TcP4 (Pbca): theory against experiment

### Density
| source | value | notes |
|---|---|---|
| r2SCAN meta-GGA | 4.68 g/cm³ | calculated |
| lab | 4.75 g/cm³ | r (orthorhombic), 298 K, X-ray density |